Sr3BeN2O [P4/mmm], (110) surface, 5.3 Å film; HSE06 hybrid DFT; theoretical minimum direct energy gap: 1.687 eV
ordered InP0.8As0.2 [I-4]; AM05; theoretical minimum direct energy gap: 0.479 eV
InGa5Te3Se3 [Cm], sheet, 2-layer stack; HSE06+D3; theoretical minimum direct energy gap: 2.188 eV
CaAl2Te4(100) surface [I422], 12.0 Å slab; r2SCAN meta-GGA; theoretical minimum direct energy gap: 2.118 eV
Li3AlGa2O6(010) surface [Cm], 13.8 Å slab; GGA-PBEsol; theoretical minimum direct energy gap: 1.667 eV
InGa2B2P5(11-20) surface [R3m], 3.6 Å slab; HSE06 hybrid DFT; theoretical minimum direct energy gap: 2.329 eV
Y2Ge3N4O3, (100) film, thickness: approx. 8 Å, indexing: ordered cell; HSE06 hybrid DFT; theoretical minimum direct energy gap: 1.928 eV
NaAlSi [P4/nmm], (100) surface, 12.3 Å film; r²SCAN+D3(BJ); theoretical minimum direct energy gap: 0.237 eV
Sn3Ge2S5Se5 [Cm], sheet, 2 layers; HSE06+D3(BJ); theoretical minimum direct energy gap: 0.942 eV
Ga5PAs2Sb2 [Cm], (010) surface, 6.1 Å film; HSE06 hybrid DFT; theoretical minimum direct energy gap: 0.959 eV
SiS2 [Pna21]; r2SCAN meta-GGA; theoretical minimum direct energy gap: 3.635 eV
Be2CdSe3(010) surface [Fdd2], 17.4 Å slab; HSE06 hybrid DFT; theoretical minimum direct energy gap: 3.345 eV
Sc2In3GaN6(100) surface [C2/m], 9.6 Å slab; HSE06 hybrid DFT; theoretical minimum direct energy gap: 0.348 eV
PtPd2Te3Se3 [R3], sheet, 1 layer thick; r²SCAN+D3(BJ); theoretical minimum direct energy gap: 0.659 eV
Pb6S5Te [C2/m]; sX-LDA; theoretical minimum direct energy gap: 0.555 eV
BaSn2O3(001) surface [Imma], 10.3 Å slab; HSE06 hybrid DFT; theoretical minimum direct energy gap: 2.064 eV